{"formula": "lead-doped 4H-SiC (P6_3mc) containing 3.0×10²¹ cm⁻³ of substitutional Pb_Si (6.25% of that sublattice)", "case": "periodic array of neutral dopants, site beside 4 C (hexagonal), at the undoped r2SCAN lattice, site symmetry 3m", "xc": "r2SCAN", "remark": "not checked against measurements; another form is close in energy, and other methods may prefer it", "mean radius R1 of the first coordination shell of Pb [Å]": 2.109, "shortest nearest-neighbour bond length at the lead atom [Å]": 2.101, "longest Pb nearest-neighbor bond length [Å]": 2.135, "Pb displacement from the substitutional site [Å]": 0.04, "average distance from the original host atom to its nearest neighbors before substitution [Å]": 1.888, "average relative lattice constant change expected on relaxing the supercell [%]": 1.342}
{"formula": "crystalline InGaZnO4 (R3m) at a substitutional Pb doping level of 1.4×10²¹/cm³ (Ga-site fraction 11.1%)", "case": "crystal with Ga and Zn in separate layers, periodic array of neutral dopants, at the undoped r2SCAN lattice, site symmetry m", "xc": "r2SCAN", "remark": "not checked against measurements; the cell's shape limits the site symmetry", "mean radius R1 of the first coordination shell of Pb [Å]": 2.177, "shortest nearest-neighbour bond length at the lead atom [Å]": 2.160, "longest Pb nearest-neighbor bond length [Å]": 2.221, "Pb displacement from the substitutional site [Å]": 0.06, "average distance from the original host atom to its nearest neighbors before substitution [Å]": 1.932}